DFT results

r2SCAN+rVV10 shifted to the HSE06 gap run on NaSe2 in I-42d finished: calculated absorption edge offset above Eg = 0.06 eV, direct absorption onset at α = 10 μm⁻¹ = 2.23 eV, absorption coefficient at 589 nm from direct transitions = 0.28 per μm, photovoltaic efficiency limit of a 0.5 μm film from direct optical transitions = 19.5 %
r2SCAN+rVV10 run on BaAg2HfSe4 in I222 finished: CBM effective mass = 0.69 m_0
r2SCAN run on WO3 in P2_1/c finished: B0 = 71 GPa
r2SCAN shifted to the HSE06 gap+SOC run on BiCu5S4 in Pmmn finished: n∞ = 4.47, electronic part of the relative permittivity (εel) = 19.9, index of refraction at 589 nm = 3.15, Δn(λ → ∞) = 0.577, birefringence at a wavelength of 589 nm = 0.641, direct absorption onset at α = 1 μm⁻¹ = 0.66 eV